First-principles data

At the r2SCAN+rVV10 level, a freestanding (-111)-oriented monoclinic HfO$_2$ (P21/c) thin film with a thickness of 6 cation layers (with 2 H2O taken up on each face, doped with 1 La for Hf and 1 interstitial H per 44 Å² cell, dopants in the second cation layer) (remark: not checked against measurements) shows a mean effective coordination number of La of 6.8, a mean bond length of La of 2.345 Å, a mean Bader charge of La of 2.15 e, a shortest distance from La to H of 3.21 Å and a mean change in the bond vectors far from the dopants of 0.01 Å.